Simulation summary

divanadium nitride (No. 58); r2SCAN meta-GGA; volume 10.3 Å³/atom
Mo$_{2}$P$_{3}$ (No. 187), +2.25% biaxial strain in the (0001) plane; r2SCAN meta-GGA; volume 16.1 Å³/atom